Simulation summary

Q: What does RPBE//rev-vdW-DF2 give for the reaction CH2CNCH2* → CH2NCCH* + H* on Ni/Si-terminated NiSi(111) (remark: not checked against measurements; the surface itself rearranges)?
A: The reaction energy (each species adsorbed separately) is -0.05 eV.